Calculations on cubic Bi3Al5O12 in Ia-3d with DFT (r2SCAN) yield a compression modulus of 174 GPa.

Calculations on monoclinic Hf2CuGe2 in C2/m with DFT (r2SCAN) yield a compression modulus of 149 GPa.